DFT results

crystal, symmetry, theory, density [g/cc], signed distance to the hull of all other phases (positive above) [meV per atom], atomization energy per atom [eV per atom]
Sc8K7SbSe18, #12, r²SCAN+rVV10, 3.93, 16, 4.39